Calculated properties

Within GGA-PBEsol, Zn2Cd2MgTe5 (space group R3m, No. 160) is found to have an E_f of -0.46 eV atom⁻¹.

Sc6SnSi2Te3 (space group C2/m) was studied in GGA-PBEsol (remark: doubtful: it relaxed to a cell whose proportions differ from the given one's by over 8%), where its E_f equals -0.96 eV atom⁻¹.

AgSrI3Br3 (space group P1, No. 1) was studied in HSE, where its E_f equals -0.92 eV atom⁻¹.

CsLiSnS2 (space group C2/m) was studied in GGA-PBEsol, where its E_f equals -1.01 eV atom⁻¹.

Within RPA@PBEsol, Cu4ScIn (space group F-43m, No. 216) (remark: doubtful: it includes the strain energy of another functional's geometry) is found to have an E_f of -0.32 eV atom⁻¹.

Within r²SCAN+rVV10, HfBaP2O8 (space group P-3m1, No. 164) (remark: doubtful: it includes the strain energy of another functional's geometry) is found to have an E_f of -3.21 eV atom⁻¹.

Co4Si (space group I4/m, No. 87) was studied in r²SCAN, where its E_f equals -0.13 eV atom⁻¹.

NaLaOTe (space group P4/nmm, No. 129) was studied in r²SCAN, where its E_f equals -2.40 eV atom⁻¹.

Within PET-OMat-S (machine-learned potential), GaV6Ti (space group Amm2, No. 38) is found to have an E_f of -0.08 eV atom⁻¹.

AlGa2PSb2 (space group P3m1, No. 156) was studied in LDA (remark: doubtful: it includes the strain energy of another functional's geometry), where its E_f equals -0.15 eV atom⁻¹.

Mg3MoAs4 (space group Pmn21) was studied in PET-OMAD-S (machine-learned potential), where its E_f equals -0.11 eV atom⁻¹.

Within MACE-MPA-0 (machine-learned potential), Al2AgCuO4 (space group I-4, No. 82) is found to have an E_f of -2.00 eV atom⁻¹.

Within AM05, PbBaSe3 (space group C2/m, No. 12) is found to have an E_f of -0.95 eV atom⁻¹.

LuBaO6Br (space group P312, No. 149) was studied in r²SCAN+D4, where its E_f equals -1.62 eV atom⁻¹.

BiLu3Sb2O6 (space group C2/m, No. 12) was studied in HSE, where its E_f equals -2.38 eV atom⁻¹.

Within GGA-PBEsol, KLiHgSe2 (space group I-4m2) is found to have an E_f of -0.87 eV atom⁻¹.

Ga3BNAs3 (space group Amm2, No. 38) was studied in PET-MAD-S 1.6 (machine-learned potential), where its E_f equals -0.23 eV atom⁻¹.

Within r²SCAN, GaAl6P4As3 (space group R3m) is found to have an E_f of -0.66 eV atom⁻¹.

AlAgPtRu (space group F-43m, No. 216) was studied in RPA@r²SCAN, where its E_f equals -0.16 eV atom⁻¹.

Within r²SCAN-L, W2NbTaC2 (space group P3m1, No. 156) (remark: doubtful: it includes the strain energy of another functional's geometry) is found to have an E_f of -0.34 eV atom⁻¹.

SrTiIrIn (space group F-43m) was studied in r²SCAN, where its E_f equals -0.09 eV atom⁻¹.

Within r²SCAN+D3(BJ), Sn6SiGe5 (space group Cm, No. 8) is found to have an E_f of 0.04 eV atom⁻¹.

Within PET-OMat-S (machine-learned potential), AlAgTi6 (space group P-6m2, No. 187) is found to have an E_f of -0.09 eV atom⁻¹.

Ga2AuAg3La2Mg2 (space group C2, No. 5) was studied in HSE, where its E_f equals -0.41 eV atom⁻¹.

Cd3MnTe4 (space group P-43m, No. 215) was studied in PET-OMat-S (machine-learned potential) (remark: not the ground state), where its E_f equals -0.38 eV atom⁻¹.

InTl2KF4 (space group Pm, No. 6) was studied in GGA-PBEsol, where its E_f equals -1.91 eV atom⁻¹.

Within r²SCAN, Zn3Ga4Ba (space group P4/mmm, No. 123) is found to have an E_f of -0.25 eV atom⁻¹.

TiZrAs2 (space group R-3m, No. 166) was studied in r²SCAN, where its E_f equals -1.12 eV atom⁻¹.

Within AM05, Zr6Si2P (space group P-62m, No. 189) is found to have an E_f of -0.95 eV atom⁻¹.

Ti3RhAl3Sn2 (space group P-62m) was studied in GGA-PBEsol, where its E_f equals -0.41 eV atom⁻¹.

Within SOGGA11, Zr3S4Se2 (space group P3m1, No. 156) (remark: doubtful: it includes the strain energy of another functional's geometry) is found to have an E_f of -1.49 eV atom⁻¹.

VCo3Zn2 (space group P4/mmm) was studied in MS2 (remark: doubtful: it includes the strain energy of another functional's geometry), where its E_f equals -0.11 eV atom⁻¹.